Simulation summary

When monoclinic CdGeO<sub>7</sub>Si<sub>2</sub> (C2) is calculated with SevenNet-0 (machine-learned potential) (remark: without LO-TO splitting), the ω<sub>max</sub>(Γ) is 988 cm⁻¹. We ran r2SCAN+rVV10 on trigonal GeSSe (P3m1) (in the SnSSe lattice) and found that its calculated direct band gap is 0.513 eV. We ran DFT-PBE on hexagonal BLaNi<sub>4</sub> (P6/mmm) and found that its magnetic moment is 0.0 Bohr magnetons per atom. We ran PBE+D3 on GaAs (P63/mmc) and found that its density of states within about 0.2 eV of the Fermi energy is 0.434 states/eV per atom, its mean Fermi velocity ⟨v<sub>F</sub>⟩ is 8.200 10⁵ m/s and its E − E<sub>ZB</sub> is 318.8 meV per atom. When orthorhombic ordered Zr<sub>0.5</sub>Ti<sub>0.5</sub>Si (Cmmm) is calculated with DFT-r2SCAN, the volume is 16 A^3/atom. When Hg2AsCl (P3m1) is calculated with DFT-PBE, the enthalpy of formation is -0.2 eV atom⁻¹. We ran AM05 on orthorhombic GeNi (Pnma) and found that its calculated band gap is 0.0 eV. We ran PET-OMAD-S (machine-learned potential) on orthorhombic CCu<sub>3</sub>Te (Pmmm) and found that its min. optical phonon freq. at Γ (imag. as negative) is 56.99 cm⁻¹. When trigonal As<sub>2</sub>CdO<sub>6</sub> (P-31m) is calculated with DFT-PBEsol, the compression modulus is 145 GPa. We ran DFT-r2SCAN on tetragonal Ba<sub>2</sub>O<sub>6</sub>TiZr (P4/mmm) (ε_[110] = +1.5%, uniaxial) and found that its lattice constant a is 4.144 Å, its unit cell dimension c is 8.143 Å, its D<sub>calc</sub> is 6.055 g/cm^3, its average nearest-neighbor distance ⟨d<sub>NN</sub>⟩ is 2.186 Å, its shortest Zr–X distance (X in the first shell) is 2.072 Å and its largest Zr–ligand distance in the first coordination shell is 2.133 Å. When orthorhombic F<sub>4</sub>FeLiNa (Imma) is calculated with DFT-r2SCAN, the largest local spin magnetic moment μ<sub>spin</sub> is 3.690 μ_B. When Li2TaNbO6 (I4mm) (+0.75% biaxial strain in the (001) plane) is calculated with DFT-PBEsol, the lattice constant a is 5.562 Å, the unit cell dimension c is 8.019 Å, the D<sub>calc</sub> is 5.137 g/cm^3, the average nearest-neighbor distance ⟨d<sub>NN</sub>⟩ is 1.935 Å, the shortest Li–X distance (X in the first shell) is 2.091 Å and the largest Li–ligand distance in the first coordination shell is 2.091 Å. We ran DFT-PBEsol on zinc-blende AlP (F-43m) and found that its E − E<sub>WZ</sub> is -3.18 meV per atom. When trigonal C<sub>2</sub>HfSi (P3m1) (uniaxial ε_[0001] = +2%, ε<sub>⊥</sub> = 0) is calculated with DFT-PBE, the harmonic mean of the directional hole effective masses is 0.669 mₑ. We ran revPBE on 4H-SiC (P63mc) (started as P63mc) and found that its calculated direct band gap is 3.622 eV. In experiments on SiC (cubic, F-43m), the smallest direct gap is 6.0 eV (300 K). We ran SevenNet-l3i5 (machine-learned potential) on TiTaCSn (P3m1) and found that its enthalpy of formation is 0.5 eV atom⁻¹.